DFT results

DFT (PBEsol) predicts that Cd5SSeTe3 (space group R3m) (R3m order with 21% unlike pairs) has an energy relative to the R3m order with 14% unlike pairs of 0.500 meV/atom.
HSE06 hybrid DFT predicts that Ga2AlB2P5 (space group #160) (R3m chemical order, 29% hetero-pairs) (remark: doubtful: it includes the strain energy of another functional's geometry) has an energy relative to the R3m order with 14% unlike pairs of 8.976 meV/atom.